Calculated properties

A Sn dopant on an Y site (Sn$_{Y}$) in YB$_{6}$ (Pm$\bar{3}$m) (1 of 8 replaced) was studied in r2SCAN+SOC, where its electronic density of states near the Fermi level (within about 0.4 eV) equals 0.123 states/eV per atom.
Sc4AuSeS2 (P2/m) was studied in r2SCAN-L, where its electronic density of states near the Fermi level (within about 0.4 eV) equals 0.597 states/eV per atom.